| formula | method | remark | activation energy Ea (reference: reactants adsorbed separately) [eV] |
|---|---|---|---|
| the reaction CH2CCCHCHC* + O* → CHCCCHCHC* + OH* on Rh(211) | r²SCAN+rVV10//rev-vdW-DF2 | the same calculation in rev-vdW-DF2 missed its lab check; the slab's lower magnetic state isn't used | 1.29 |